Simulation summary

1. Ca2ScSbO6 in P21/c: Boltzmann equation in r2SCAN off-diagonal share of the lattice thermal conductivity at room temperature from r2SCAN Boltzmann transport 7.75 %, highest-to-lowest directional ratio of lattice thermal conductivity κ<sub>l</sub> at room temperature obtained by solving the BTE with r2SCAN force constants 1.11, lowest directional κ<sub>L</sub> at room temperature (r2SCAN, phonon BTE) 6.68 W m-1 K-1, r2SCAN Boltzmann-equation mean phonon linewidth relative to frequency at room temperature 1.80 %, κ<sub>l</sub>,avg at room temperature (r²SCAN) 6.93 W m-1 K-1
2. calcium palladium oxide Ca<sub>4</sub>PdO<sub>6</sub> in R-3c: Boltzmann equation in r2SCAN off-diagonal share of the lattice thermal conductivity at room temperature from r2SCAN Boltzmann transport 13.84 %, highest-to-lowest directional ratio of lattice thermal conductivity κ<sub>l</sub> at room temperature obtained by solving the BTE with r2SCAN force constants 1.57, lowest directional κ<sub>L</sub> at room temperature (r2SCAN, phonon BTE) 3.46 W m-1 K-1, r2SCAN Boltzmann-equation mean phonon linewidth relative to frequency at room temperature 2.05 %, average κ<sub>L</sub> at room temperature (BTE, r2SCAN) 4.13 W m-1 K-1
3. Mg2HgCdSe4 in I-42m: Boltzmann equation in r2SCAN+rVV10 off-diagonal share of the lattice thermal conductivity at room temperature from r2SCAN Boltzmann transport 5.84 %, highest-to-lowest directional ratio of lattice thermal conductivity κ<sub>l</sub> at room temperature obtained by solving the BTE with r2SCAN force constants 1.79, lowest directional κ<sub>L</sub> at room temperature (r2SCAN, phonon BTE) 1.24 W m-1 K-1, r2SCAN Boltzmann-equation mean phonon linewidth relative to frequency at room temperature 2.60 %, average κ<sub>L</sub> at room temperature (BTE, r2SCAN) 1.89 W m-1 K-1, direction-averaged lattice thermal conductivity κ<sub>L</sub> for 50 nm grains at room temperature from dispersion-corrected r2SCAN 1.1 W m-1 K-1
4. ordered MgSn<sub>0.5</sub>Si<sub>0.5</sub>N<sub>2</sub> in I-42m: Boltzmann equation in r2SCAN off-diagonal share of the lattice thermal conductivity at room temperature from r2SCAN Boltzmann transport 0.31 %, highest-to-lowest directional ratio of lattice thermal conductivity κ<sub>l</sub> at room temperature obtained by solving the BTE with r2SCAN force constants 1.27, lattice thermal conductivity along the least conductive direction at room temperature (r2SCAN) 41.9 W m-1 K-1, r2SCAN Boltzmann-equation mean phonon linewidth relative to frequency at room temperature 0.35 %, average κ<sub>L</sub> at room temperature (BTE, r2SCAN) 49.34 W m-1 K-1
5. In<sub>5</sub>As<sub>3</sub>Se<sub>3</sub> in Pmm2: Boltzmann equation in r2SCAN+rVV10 off-diagonal share of the lattice thermal conductivity at room temperature from r2SCAN Boltzmann transport 3.00 %, r2SCAN Boltzmann-equation mean phonon linewidth relative to frequency at room temperature 1.40 %, average κ<sub>lat</sub> (r2SCAN+vdW, 300 K) 3.2 W m-1 K-1
6. B3 beryllium monosulfide: Boltzmann equation in r2SCAN off-diagonal share of the lattice thermal conductivity at room temperature from r2SCAN Boltzmann transport 0.50 %, highest-to-lowest directional ratio of lattice thermal conductivity κ<sub>l</sub> at room temperature obtained by solving the BTE with r2SCAN force constants 1.00, lowest directional κ<sub>L</sub> at room temperature (r2SCAN, phonon BTE) 150.06 W m-1 K-1, r2SCAN Boltzmann-equation mean phonon linewidth relative to frequency at room temperature 0.31 %, average κ<sub>L</sub> at room temperature (BTE, r2SCAN) 150.06 W m-1 K-1, r2SCAN orientationally averaged lattice thermal conductivity κ<sub>lat</sub> for 20 nm grains at room temperature 21.4 W m-1 K-1
7. silver copper indium selenide AgCuIn<sub>2</sub>Se<sub>4</sub> in I-4: Boltzmann equation in r2SCAN+rVV10 off-diagonal share of the lattice thermal conductivity at room temperature from r2SCAN Boltzmann transport 6.07 %, highest-to-lowest directional ratio of lattice thermal conductivity κ<sub>l</sub> at room temperature obtained by solving the BTE with r2SCAN force constants 1.15, lowest directional κ<sub>L</sub> at room temperature (r2SCAN, phonon BTE) 1.65 W m-1 K-1, r2SCAN Boltzmann-equation mean phonon linewidth relative to frequency at room temperature 4.18 %, average κ<sub>lat</sub> (r2SCAN+vdW, 300 K) 1.81 W m-1 K-1
8. gallium selenide Ga<sub>4</sub>Se<sub>3</sub> in Pnnm: Boltzmann equation in r2SCAN+rVV10 off-diagonal share of the lattice thermal conductivity at room temperature from r2SCAN Boltzmann transport 13.00 %, r2SCAN Boltzmann-equation mean phonon linewidth relative to frequency at room temperature 3.00 %, average κ<sub>L</sub> at room temperature (BTE, r2SCAN) 1.32 W m-1 K-1
9. cuprite (red copper oxide): Boltzmann equation in r2SCAN off-diagonal share of the lattice thermal conductivity at room temperature from r2SCAN Boltzmann transport 5.74 %, highest-to-lowest directional ratio of lattice thermal conductivity κ<sub>l</sub> at room temperature obtained by solving the BTE with r2SCAN force constants 1.00, lowest directional κ<sub>L</sub> at room temperature (r2SCAN, phonon BTE) 3.86 W m-1 K-1, r2SCAN Boltzmann-equation mean phonon linewidth relative to frequency at room temperature 3.46 %, average κ<sub>L</sub> at room temperature (BTE, r2SCAN) 3.86 W m-1 K-1; vs measured: thermal conductivity = 0.0558 W/(cm K) (299.6 K, 99.96% pure, large single crystal)
10. Ba-Sn compound Ba<sub>3</sub>Sn<sub>2</sub> in P4<sub>3</sub>2<sub>1</sub>2: Boltzmann equation in r2SCAN+rVV10 off-diagonal share of the lattice thermal conductivity at room temperature from r2SCAN Boltzmann transport 16.61 %, highest-to-lowest directional ratio of lattice thermal conductivity κ<sub>l</sub> at room temperature obtained by solving the BTE with r2SCAN force constants 1.04, lowest directional κ<sub>L</sub> at room temperature (r2SCAN, phonon BTE) 0.82 W m-1 K-1, r2SCAN Boltzmann-equation mean phonon linewidth relative to frequency at room temperature 1.88 %, average κ<sub>L</sub> at room temperature (BTE, r2SCAN) 0.84 W m-1 K-1
11. PbNd3O6 in R-3: Boltzmann equation in r2SCAN off-diagonal share of the lattice thermal conductivity at room temperature from r2SCAN Boltzmann transport 9.35 %, highest-to-lowest directional ratio of lattice thermal conductivity κ<sub>l</sub> at room temperature obtained by solving the BTE with r2SCAN force constants 1.06, lowest directional κ<sub>L</sub> at room temperature (r2SCAN, phonon BTE) 4.09 W m-1 K-1, r2SCAN Boltzmann-equation mean phonon linewidth relative to frequency at room temperature 2.46 %, κ<sub>l</sub>,avg at room temperature (r²SCAN) 4.17 W m-1 K-1
12. TmAgTe2 in P-421m: Boltzmann equation in r2SCAN off-diagonal share of the lattice thermal conductivity at room temperature from r2SCAN Boltzmann transport 13.93 %, highest-to-lowest directional ratio of lattice thermal conductivity κ<sub>l</sub> at room temperature obtained by solving the BTE with r2SCAN force constants 1.01, lattice thermal conductivity along the least conductive direction at room temperature (r2SCAN) 1.11 W m-1 K-1, r2SCAN Boltzmann-equation mean phonon linewidth relative to frequency at room temperature 5.47 %, average κ<sub>L</sub> at room temperature (BTE, r2SCAN) 1.12 W m-1 K-1